Computed values

HISS predicts that Mn$_2$FeIr$_2$CoAlGa (space group P$\bar{4}$m2, no. 115) (periodic 2/2 multilayer) has a magnetic moment of 1.58 μB per atom.